Calculated properties

Ti-Fe-Sn compound Ti2Fe3Sn (#194) by r2SCAN → CIE L* 79, CIELAB a* 2, b* value 2, CIELAB chroma 2
Y-Mg-Ni compound YMgNi2 (#38) by r2SCAN → CIE L* 79, CIELAB a* 1, b* value 4, CIELAB chroma 4
La3Mg2Zn (Cmmm) by r2SCAN → CIE L* 82, CIELAB a* -1, b* value 1, CIELAB chroma 2
LaFe2Ga2C (P4/mmm) by r2SCAN → CIE L* 76, CIELAB a* 2, b* value 0.00, CIELAB chroma 2
Ta-Cu-Ga compound TaCuGa (#38) by r2SCAN → CIE L* 77, CIELAB a* 3, b* value 4, CIELAB chroma 5
Sc-Ir-Sn compound ScIrSn (#189) by r2SCAN → CIE L* 74, CIELAB a* -1, b* value -1, CIELAB chroma 1
Mn-Ag-Au compound MnAgAu2 (#225) by r2SCAN → CIE L* 85, CIELAB a* 1, b* value 9, CIELAB chroma 9
Ca-La-Pt-Sn compound CaLaPt4Sn2 (#187) by r2SCAN → CIE L* 73, CIELAB a* 4, b* value 7, CIELAB chroma 8
Mn5P2Si (#71) by r2SCAN → CIE L* 76, CIELAB a* 2, b* value 3, CIELAB chroma 4
Mg-Zr-Zn compound MgZr6Zn5 (#71) by r2SCAN → CIE L* 80, CIELAB a* 0.00, b* value 1, CIELAB chroma 1
Y3Pd5Al (Imma) by r2SCAN → CIE L* 77, CIELAB a* 2, b* value 7, CIELAB chroma 8
Sn2GeSe3 (Immm) by r2SCAN+rVV10 → CIE L* 85, CIELAB a* -4, b* value 0.00, CIELAB chroma 4
Hf-Ir-Pd-Al compound Hf3Ir2PdAl3 (#189) by r2SCAN → CIE L* 77, CIELAB a* 3, b* value -1, CIELAB chroma 3
LaY2S3 (P-3m1) by r2SCAN → CIE L* 82, CIELAB a* 1, b* value 33, CIELAB chroma 33
Ta-Mo compound Ta2Mo3 (#166) by r2SCAN → CIE L* 80, CIELAB a* 1, b* value 0.00, CIELAB chroma 1
Pd-Pt-Cu-Sn compound PdPtCuSn (#216) by r2SCAN → CIE L* 78, CIELAB a* 0.00, b* value 21, CIELAB chroma 21
MgPd2CuH (P4/mmm) by r2SCAN → CIE L* 83, CIELAB a* -3, b* value 2, CIELAB chroma 4
Zr-Ir-Pt compound ZrIrPt2 (#123) by r2SCAN → CIE L* 77, CIELAB a* 1, b* value -7, CIELAB chroma 7
Hf-Mo compound HfMo (#74) by r2SCAN → CIE L* 76, CIELAB a* 0.00, b* value -3, CIELAB chroma 3
Ca-Mg-Cu compound CaMg2Cu3 (#194) by r2SCAN → CIE L* 87, CIELAB a* 7, b* value 7, CIELAB chroma 10
Ca3MgPt3 (Cmcm) by r2SCAN → CIE L* 73, CIELAB a* 6, b* value 11, CIELAB chroma 12
Ni5Cu2Zn5 (C2/m) by r2SCAN → CIE L* 79, CIELAB a* 2, b* value 5, CIELAB chroma 5
gadolinium cobalt boride GdCo4B (#191) by r2SCAN → CIE L* 80, CIELAB a* 0.00, b* value 2, CIELAB chroma 2
Sr-Pt-Cu-Ga compound Sr2PtCu3Ga4 (#115) by r2SCAN → CIE L* 87, CIELAB a* 1, b* value 7, CIELAB chroma 7